CdCu2O3 (Pmmn)
functional: DFT (r2SCAN)
formation energy from the elements: -0.85 eV/atom

PbHgSe2 (R3m, rhombohedral)
functional: MS-PBEl
remark: doubtful: it includes the strain energy of another functional's geometry
formation energy from the elements: -0.18 eV/atom

AgHg2BSe4 (I-4, tetragonal)
functional: PET-OMat-S (machine-learned potential)
formation energy from the elements: -0.12 eV/atom

Sn3STe2Se3 (P1, triclinic)
functional: rVV10
formation energy from the elements: -0.25 eV/atom

Sr2YSbO6 (C2/m, monoclinic)
functional: DFT (PBEsol)
formation energy from the elements: -2.81 eV/atom

TiRh4 (I4/mmm, tetragonal)
functional: hybrid DFT (HSE06)
formation energy from the elements: -0.35 eV/atom

LaYCd2 (Fm-3m, cubic)
functional: DFT (r2SCAN)
formation energy from the elements: -0.37 eV/atom

Y4NS3 (Cmmm, orthorhombic)
functional: hybrid DFT (HSE06)
formation energy from the elements: -2.08 eV/atom

Y2ScCu2AgO6 (C2)
functional: DFT (PBEsol)
formation energy from the elements: -2.36 eV/atom

InBiTe2 (R-3m, rhombohedral)
functional: GAM
formation energy from the elements: -0.17 eV/atom

Ag2HfAs2 (P-3m1)
functional: LAK
remark: doubtful: it includes the strain energy of another functional's geometry
formation energy from the elements: -0.27 eV/atom

LuSbO4 (C2/m, monoclinic)
functional: DFT (r2SCAN)
formation energy from the elements: -2.48 eV/atom